{"formula": "aqueous cleavage of the Ge-N bond of Ge(OH)3-NHGeH3 (a cluster model of germanium oxynitride) by HCl", "case": "3 further explicit waters, etchant at 1 mol/L, its parts already together, associative path", "xc": "r²SCAN-D4/SMD//B3LYP-D4", "remark": "this method missed its lab check; the change with temperature is unreliable", "log10 of the per-bond transition state theory rate in s⁻¹ at 80 °C with 1 M preformed etchant complex": 7.1}
{"formula": "Si–Si oxidation by HO2⁻(aq) in silicon modeled as the SiH2(OH)-SiH2OH cluster", "case": "3 further explicit waters, etchant at 1 mol/L, multistep oxidation", "xc": "DLPNO-CCSD(T)/CBS//B3LYP-D4 plus ωB97M-V/SMD solvation", "remark": "this method missed its lab check; the change with temperature is unreliable", "log10 of the per-bond transition state theory rate in s⁻¹ at 80 °C in 1 M etchant": 8.7}
{"formula": "aqueous Si-O bond rupture in the Si(OSiH3)2(NH2)-OSiH3 cluster model of Si oxynitride with F⁻ as the etching species", "case": "3 further explicit waters, etchant at 1 mol/L, associative path", "xc": "ωB97M-V/C-PCM//B3LYP-D4", "remark": "this method missed its lab check; the change with temperature is unreliable", "log10 of the per-bond transition state theory rate in s⁻¹ at 80 °C in 1 M etchant": 0.1}
{"formula": "the aqueous cleavage of the Ge-Ge bond of GeH(GeH3)2-GeH3 (a cluster model of germanium) by F⁻", "case": "3 further explicit waters, etchant at 1 mol/L, direct path with no adduct", "xc": "LC-ωPBE-D3(BJ)/SMD//B3LYP-D4", "remark": "this method missed its lab check; the change with temperature is unreliable; ωB97M-V's barriers for Ge and SiGe are far above those from measured etch rates", "log10 of the per-bond transition state theory rate in s⁻¹ at 80 °C in 1 M etchant": -14.3}
{"formula": "oxidation of the Si-Si linkage in Si(SiH3)2(OH)-SiH3 (a molecular model of silicon) in aqueous media with H2O2 as the oxidant", "case": "3 further explicit waters, etchant at 1 mol/L, multistep oxidation", "xc": "PBE0-D3(BJ)/SMD//B3LYP-D4", "remark": "this method missed its lab check; the change with temperature is unreliable", "log10 of the per-bond transition state theory rate in s⁻¹ at 80 °C in 1 M etchant": -2.2}
{"formula": "the aqueous cleavage of the Si-N bond of Si(NH2)2F-NHSiH3 (a cluster model of silicon nitride) by HF", "case": "2 further explicit waters, etchant at 1 mol/L, associative path", "xc": "ωB97M-V/C-PCM//B3LYP-D4", "remark": "this method missed its lab check; the change with temperature is unreliable; probably overstates the barrier, as another protonated group would leave first; ωB97M-V's Si-N barriers are far below those from measured etch rates", "log10 of the per-bond transition state theory rate in s⁻¹ at 80 °C in 1 M etchant": 3.8}
{"formula": "aqueous reaction SiF3-NHSiH3 + OH⁻ (Si–N scission, SiN_x cluster model)", "case": "3 further explicit waters, etchant at 1 mol/L, associative path", "xc": "LC-ωPBE-D3(BJ)/SMD//B3LYP-D4", "remark": "this method missed its lab check; the change with temperature is unreliable; ωB97M-V's Si-N barriers are far below those from measured etch rates", "log10 of the per-bond transition state theory rate in s⁻¹ at 80 °C in 1 M etchant": 4.2}
{"formula": "aqueous Si(OH)3-CH(SiH3)2 + HF reaction (Si-C cleavage, SiC or SiCO cluster model)", "case": "3 further explicit waters, etchant at 1 mol/L, associative path", "xc": "PBE0-D3(BJ)/SMD//B3LYP-D4", "remark": "this method missed its lab check; the change with temperature is unreliable", "log10 of the per-bond transition state theory rate in s⁻¹ at 80 °C in 1 M etchant": -7.8}
{"formula": "Ge–O bond cleavage in GeF3-OSiH3 (a cluster model of SiGe oxide) by H3PO4 in aqueous solution", "case": "3 further explicit waters, etchant at 1 mol/L, associative path", "xc": "PBE0-D3(BJ)/SMD//B3LYP-D4", "remark": "this method missed its lab check; the change with temperature is unreliable", "log10 of the per-bond transition state theory rate in s⁻¹ at 80 °C in 1 M etchant": 5.7, "log10 of the per-bond transition state theory rate in s⁻¹ at 160 °C in 1 M etchant": 5.8}
{"formula": "aqueous cleavage of the Si-Ge bond of Si(OSiH3)3-GeH3 (a cluster model of SiGe under its native oxide) by F⁻", "case": "3 further explicit waters, etchant at 1 mol/L, associative path", "xc": "PBE0-D3(BJ)/SMD//B3LYP-D4", "remark": "this method missed its lab check; the change with temperature is unreliable; rough, as its top isn't a saddle; ωB97M-V's barriers for Ge and SiGe are far above those from measured etch rates", "log10 of the per-bond transition state theory rate in s⁻¹ at 80 °C in 1 M etchant": 3.2}
{"formula": "aqueous cleavage of the Si-Si bond of Si(BH3⁻)(SiH3)(OH)-SiH3 (a cluster model of silicon with boron) by F⁻", "case": "3 further explicit waters, etchant at 1 mol/L, direct path with no adduct", "xc": "LC-ωPBE-D3(BJ)/SMD//B3LYP-D4", "remark": "this method missed its lab check; the change with temperature is unreliable; continuum solvation is poor at so high a charge", "log10 of the per-bond transition state theory rate in s⁻¹ at 80 °C in 1 M etchant": -4.0}
{"formula": "Si-O bond-breaking step in wet etching of low-k OSG (modeled by the Si(CH3)2(OH)-OSi(OH)3 cluster) by aqueous F⁻", "case": "3 further explicit waters, etchant at 1 mol/L, direct path with no adduct", "xc": "r²SCAN-D4/SMD//B3LYP-D4", "remark": "this method missed its lab check; the change with temperature is unreliable; a lower path may exist", "log10 of the per-bond transition state theory rate in s⁻¹ at 80 °C in 1 M etchant": -3.5}